Within r2SCAN, YMg4Cu [Cmmm] (r2SCAN structure, axes c < a < b) is found to have a (ρ₀λ)_a, constant mean free path of 25.3 ×10⁻¹⁶ Ω m², a ρ₀λ product along b (constant mean free path approximation) of 31.3 ×10⁻¹⁶ Ω m², a c-axis ρ₀λ figure of merit in the constant-mean-free-path approximation of 12.9 ×10⁻¹⁶ Ω m² and a constant-mean-free-path ρλ (harmonic mean over the three principal axes) of 20.2 ×10⁻¹⁶ Ω m². A nearest-neighbor v_{Ga}–B_{Ga} pair in GaN (μ_tot(q = 0) = 3 μB, μ_tot(q = -1) = 2 μB, q = -1 in a metastable atomic configuration) was studied in HSE06 (remark: the spin is unsure; other motions may carry the capture; the carrier moves to other atoms on the way, and a lower barrier may exist; such barriers missed their lab check, and real ones can be far lower), where its electron capture barrier from Marcus theory (initial charge state 0) equals 0.84 eV. Cleavage through a sheet of Ge on Rh sites in the (111) plane of Rh [Fm-3m, no. 225] (germanium sheet concentration 4.0/nm², equivalent to 1 in every 4 primitive planar cells, neutral supercell, split at an interlayer distance of 2.19 Å) was studied in PBEsol on rescaled r2SCAN geometries (remark: the same calculation in r2SCAN missed its lab check), where its E_seg per Ge atom (bulk → relaxed cleavage surface, negative values weaken cohesion) equals -0.87 eV and its relative shift of the relaxed separation work from the pure-crystal value equals -11.4 %. SiI3N(CH3)2* → N(CH3)2* + SiI3* on TiSi2(021) (C49, Si-term., a < c < b) was studied in rev-vdW-DF2 (remark: this method missed its lab check; only an estimate, as no saddle converged), where its intrinsic activation energy of the surface step, from the adsorbed reactant equals 1.31 eV and its apparent activation barrier, referenced to the gas-phase reactant equals 0.41 eV.